First-principles data

formula & system & functional & remark & result \\
\hline
extra carbon atom in an interstitial position near the SiO$_{2}$/SiC(11$\bar{2}$0) boundary (4H polytype) & at a depth of 4.6 Å in amorphous SiO$_{2}$ from interface 2, first shell of 1 O + 1 Si for defect charge +2 and 1 O + 2 Si for -2 & TASK & one site in one model; includes a wider rearrangement of the stack; its rebonding leaves an atom further out short of a bond; not converged with the cell's size; the same calculation in HSE06 missed its lab check & transition level above valence band of 4H-SiC (+2/0) 0.64 eV \\
interstitial C near the interface of Al2O3 on 4H-SiC(0001) & 1.7 Å into the amorphous Al2O3 from interface 2, the C face, (000-1), of 4H-SiC against Al2O3, bonded to 1 Al + 2 O at charge 0, bonded to 2 Al + 1 O at charge -4 & DFT (r2SCAN) & one site in one model; includes a wider rearrangement of the stack; its rebonding leaves an atom further out short of a bond; involves a charge that breaks a bond of the interface's own; the defect moves or rebonds away from this site; not converged with the cell's size; the same calculation in HSE06 missed its lab check & transition level above valence band of 4H-SiC (0/-1) 0.55 eV; transition level above valence band of 4H-SiC (-1/-2) 0.84 eV \\